formula & symmetry & method & single-crystal elastic constant C46 [GPa] \\
\hline
C6H16Cl2N2O3 & P21, No. 4 & r²SCAN+rVV10 and r²SCAN & 1.3 \\